low-density a-InGaZnO4 (ρ = 5.53 g/cm³), O atom (bonded to 1 In, 1 Ga and 1 Zn; 2.84 Å from the defect) at interstitial H (charge -1; as H on metal; nearest metals Zn at 1.6 Å, Zn at 1.7 Å, In at 3.2 Å, In at 3.4 Å and Zn at 3.4 Å); HSE06 on r2SCAN geometries (remark: such values missed their lab check; a learned potential made the glass; usually not the lowest form at this charge); C_Q(¹⁷O): 5.24 MHz
NMe3 adsorbed on α-quartz SiO2(0001) with 9.7 geminal silanols per nm², intact molecule, surface coverage 0.70 nm^-2; HSE06-D3//r2SCAN+rVV10 (remark: the same calculation in r2SCAN+rVV10 missed its lab check); adsorption energy, defined as E(adsorbate/surface) − E(surface) − E(free adsorbate): -0.74 eV
amorphous HfO2, reaction Hf-O + H2 → Hf-H + H-O of one molecule with one Hf-O bond, at one 2.35 Å bond picked for a low transition state, with the attacked Hf bonded to 6 O, and the leaving O to 3 Hf at angles of 101° and 139° to the bond, before the molecule comes; r2SCAN+rVV10 (remark: a learned potential made the glass); q_Bader(attacked Hf): 2.64 e; partial charge (Bader) on the leaving O: -1.30 e
OH⁻-mediated Ge–Si bond scission in the SiGe model cluster Ge(SiH3)2(OH)-SiH3 in water, explicit solvation by 3 extra waters, 1 molar etchant, direct channel, not via an adduct; PBE0-D3(BJ)/SMD//B3LYP-D4 (remark: this method missed its lab check; the change with temperature is unreliable; ωB97M-V's barriers for Ge and SiGe are far above those from measured etch rates); log10 of the Eyring rate constant per bond (s⁻¹) at 80 °C and 1 M etchant: -2.3
Mg1 O1 [Fm-3m], lithium at the magnesium position (Li_Mg), q = -1, without phonon-carrier scattering; HSE06 (partly with r2SCAN force constants) + T-matrix and Boltzmann transport (remark: the same calculation in r2SCAN missed its lab check on dopants that give free carriers; the defect's scattering is probably a little low); defect concentration for a 10% reduction in lattice thermal conductivity at room temperature: 1.2e+20 cm⁻³
the reaction CHCH2CHC* → CCH2CHC* + H* on Ru(0001); rev-vdW-DF2; d(C–H) at the transition state for the bond being cleaved: 1.59 Å; magnitude of the TS imaginary frequency with the slab atoms held fixed: 758 cm-1; q_ads(TS), net Bader charge: -0.90 e; ΔE_ZPE‡ for the forward reaction: -0.11 eV
clean Si(100)-p(2×2) with buckled dimers, B atom (in B2H6; bonded to 3 H, and to Si of the surface) of reacted B2H6 (rearranged), adsorbate coverage of 0.85 per nm²; r2SCAN ΔSCF on r2SCAN+rVV10 geometries (remark: not checked against measurements; other products may be lower); B 1s binding energy shift relative to B bonded to 4 H and B in gas-phase B2H6: -3.43 eV; B 1s chemical shift in the initial-state approximation, referenced to boron bonded to 4 H and one B in the free B2H6 molecule: -0.66 eV; final-state contribution to the B 1s core-level shift relative to B bonded to 4 H and B in gas-phase B2H6: -2.77 eV
CH3* + O* → CH2* + OH* step on the (0001) surface of Co; RPBE//rev-vdW-DF2 (remark: not checked against measurements); energy of reaction with all species adsorbed separately: 0.46 eV
the gas-phase ion-pair formation e⁻ + TiCpBr3 → TiCpBr2⁺ + Br⁻ + e⁻; ωB97M-V//ωB97X-D3(BJ) (remark: not checked against measurements); Eth (thermochemical, 0 K): 7.25 eV
Ge–Si oxidation by HO2⁻(aq) in SiGe modeled as the Ge(SiH3)(OH)2-SiH3 cluster, stepwise oxidation mechanism, 2 additional explicit waters, etchant concentration 1 mol/L; LC-ωPBE-D3(BJ)/SMD//B3LYP-D4 (remark: this method missed its lab check; the change with temperature is unreliable; another path, with a much lower barrier, may be taken instead; ωB97M-V's barriers for Ge and SiGe are far above those from measured etch rates); log10 of the Eyring rate constant per bond (s⁻¹) at 80 °C and 1 M etchant: 2.0
C dangling bond (backed by three Si, a C adatom over a second-layer C) with N in place of the C near the interface of SiO2 on the polar faces of 4H-SiC, 0.4 Å into a-SiO2 from interface 1, SiO2/4H-SiC(0001) (Si face); TASK (remark: one site in one model; one charge is only metastable; includes a wider rearrangement of the stack; the same calculation in HSE06 missed its lab check); position of the -1/-2 charge transition level relative to the valence-band maximum of 4H-SiC: 3.05 eV
ZrO2 (polar orthorhombic Pca2₁) doped with Sr on 3.12% of the cation sublattice and charge-balanced by vacancies on 1.56% of O sites, on a (111) polar-phase template at -2% epitaxial strain, in its own energetically favored orientation, one Zr31SrO63 quasirandom configuration; r2SCAN+rVV10 (remark: not checked against measurements); relative energy (polar Pca2_1 film = 0): 0.0 meV per formula unit
C at the Σ13 (320) symmetric tilt grain boundary about [001] in fcc Cu, one solute per 0.69 nm² of boundary area; DFT (PBEsol) (remark: only its sign in r2SCAN was checked against measurements); change in ideal work of separation per segregant atom, Rice-Wang thermodynamic model, segregant remaining at its as-fractured site (negative if embrittling): 0.00 eV
monoclinic Ga2O3, fluorine–carbon complex (F_O–C_O), -1 charge state, on two oxygen sites, the first with 4 gallium neighbors at 1.87–2.07 Å, the second with 3 at 1.84–1.94 Å; r2SCAN meta-GGA (remark: such values missed their lab check, which had only other elements); Ga 2p ΔBE (initial state, defective minus perfect crystal, 2-atom average at 1.6 Å from the defect center): -0.67 eV; initial-state Ga 2p BE shift vs. pristine bulk (one atom, 2.6 Å from defect center): -0.87 eV; initial-state Ga 2p BE shift vs. pristine bulk (one atom, 3.1 Å from defect center): 0.14 eV; initial-state Ga 2p BE shift vs. pristine bulk (one atom, 3.2 Å from defect center): -0.97 eV
polar o-phase (Pca21) ZrO2 (111) film with 5 layers of metal ions and vacuum on both sides, polar c axis, Cl⁻ adsorption on the positive face and H⁺ adsorption on the negative face, 1 of each per 46 Å² surface cell; one-shot HSE06 on r2SCAN+rVV10 orbitals and geometries (remark: this method missed its lab check; sensitive to the arrangement of H; the k-mesh can miss a band edge); ionization energy from the bulk VBM at the positive polar surface: 8.49 eV; IP (bulk VBM, P⁻ surface): 7.21 eV
the gas-phase dissociative electron attachment e⁻ + InI → In + I⁻; ωB97M-V//ωB97X-D3(BJ) (remark: not checked against measurements); Eth (thermochemical, 0 K): 0.19 eV
bare TiN(100) surface, bis(ethylcyclopentadienyl)ruthenium adsorbed on a full inhibitor layer of pivalic acid (bound by tBuCOOH → C5H9O2* + ½ H2; 3.9 per nm²), A = 1.78 nm², P = 10 Pa; transition-state theory on r2SCAN+rVV10 (remark: not checked against measurements; its electronic state is in doubt; the reference layer relaxed to a lower form; with estimated vibrations); log10(θ) at adsorption-desorption equilibrium for the intact molecule, 250 °C, reactions ignored: -10.0
F_Ir defect 3.8 Å below the Ir(100) surface; rev-vdW-DF2 (remark: the real surface reconstructs, unlike this one); perpendicular height of fluorine measured from the outermost atoms of the clean surface: -3.36 Å; off-site displacement of F: 0.46 Å; shortest F–Ir distance: 2.38 Å; q_Bader(F): -0.64 e; maximum atomic displacement d_max in the host: 0.05 Å
diamond (C), carbon–nitrogen complex (C_i–N_C), lowest-energy structure taken separately for each charge; HSE06 hybrid DFT; ε(+1/0) − E_VBM at ΔV/V = -1.5% (hydrostatic): 0.709 eV; ε(+1/0) − E_VBM at ΔV/V = +1.5% (hydrostatic): 0.704 eV; ε(+1/0) − E_VBM at -2% (001) biaxial strain, lowest-energy orientation: 0.483 eV; ε(+1/0) − E_VBM at +2% (001) biaxial strain, lowest-energy orientation: 0.588 eV; defect level E(+1/0) − Ev in the most stable orientation, uniaxially stressed along [110] to -1% strain: 0.639 eV; defect level E(+1/0) − Ev in the most stable orientation, uniaxially stressed along [110] to +1% strain: 0.674 eV
C6H6 on Rh(111); rev-vdW-DF2 (remark: some starts fell apart, so it may be short-lived); ZPE change on adsorption: -0.03 eV; net Bader charge of the adsorbate: -0.13 e; Δφ on adsorption at 1.01 nm² per adsorbate: -0.99 eV; ω_max of the adsorbate (harmonic): 3051 cm-1
AlH3Cl on W(110); optB88-vdW//rev-vdW-DF2 (remark: the same calculation in rev-vdW-DF2 missed its lab check); formation energy (reference species: Al(s), HCl(g), H2(g)): -4.15 eV
AlCl3 on (2×1) Si0.5Ge0.5(100) with the dimer dangling bonds saturated by hydrogen, one H per dimer atom, intact molecule, surface coverage 0.82 nm^-2; RPBE-D3//r2SCAN+rVV10 (remark: not checked against measurements; one random arrangement of the alloy); adsorption energy E_ads, with ½ E(Al2Cl6) as the adsorbate reference: -0.21 eV
β-SiC, rhenium at the carbon position (Re_C); HSE06 hybrid DFT; nearest-neighbour Re–Si distance, charge state 0: 2.19 Å; Δr(Re) from the lattice site, q = 0: 1.03 Å
polar orthorhombic (Pca21) ZrO2 with Sr on 6.25% of the cation sites and compensating vacancies on 3.12% of the O sites, (001) film at -2% biaxial strain, one quasi-random Zr30Sr2O62 cell, single domain, axis 1 the long one and 3 along the polarization as counted from fluorite; r2SCAN+rVV10 (remark: not checked against measurements); piezoelectric stress coefficient e31: -0.63 C m⁻²; piezoelectric stress coefficient e32: -2.34 C m⁻²; piezoelectric stress coefficient e15: -0.06 C m⁻²; piezoelectric stress coefficient e24: 0.64 C m⁻²